Computed values

r²SCAN+rVV10//rev-vdW-DF2 gives *AlH2F → *AlH2 + *F on the Al/Ru-terminated RuAl(110) facet (remark: the same calculation in rev-vdW-DF2 missed its lab check; the slab's lower magnetic state isn't used; the top lies below the separated reactants or products) a reaction barrier measured from the adsorbed reactant of 1.59 eV and an ETS − E(gas-phase reactant) of -2.71 eV.
ωB97M-V//r²SCAN+rVV10 gives the reaction Y(dmae)3* + 3 H* (on O) → Y vacancy holding 3 H + Y(dmae)3(g) (dmae = 2-dimethylaminoethoxide) at a top Y atom (originally bonded to 5 O) on bare bixbyite Y2O3(111) (1.94 nm² cell) (remark: not checked against measurements; a state may be metastable) a ΔE_des of the etch product of 7.25 eV.